We ran r2SCAN on a vacant Ga site in CuAu-I ordered As2GaIn (P-4m2, no. 115) (alloy with ordered site occupancies, energetically preferred defect structure taken separately for each charge) (remark: not checked against measurements) and found that its relaxation volume (charge -2, Fermi level at the valence band top) is -14.1 Å³, its relaxation volume (charge -2, Fermi level at the conduction band bottom) is -44.9 Å³, its slope of the formation energy with tensile biaxial strain in the (001) plane (charge -2, Fermi level at the valence band top) is 83 meV/%, its slope of the formation energy with tensile strain under uniaxial stress along [100] of the tetragonal cell (charge -2, Fermi level at the valence band top, minimum over orientations) is 31 meV/% and its slope of the formation energy with tensile strain under uniaxial stress along [100] of the tetragonal cell (charge -2, Fermi level at the valence band top, maximum over orientations) is 51 meV/%.